gaseous Zr(NMe2)3(OSiH3)⁺, doublet, cation of: tris(dimethylamido)(siloxo)zirconium | ωB97X-D3(BJ) | largest ∠N–Zr–O: 117 degrees